Task: estimate the DFT-r2SCAN result for rhombohedral C5WZr4 (space group R-3m, no. 166).
Answer: length of lattice vector a 3.275 Å, length of lattice vector c 40.17 Å, density 8.130 g/cm³, average nearest-neighbor distance ⟨dNN⟩ 2.300 Å, distance from carbon to the closest atom in its first coordination shell 2.231 Å and distance from C to its farthest first-shell neighbor 2.352 Å

Measurements on unstrained AlH3 (α, R-3c) find a = 4.449, c = 11.804 Å.
Task: estimate the DFT-PBE result for α-alane (aluminium hydride) (uniaxial strain ∥ [0001]: +2%) (remark: doubtful).
Answer: length of lattice vector a 4.452 Å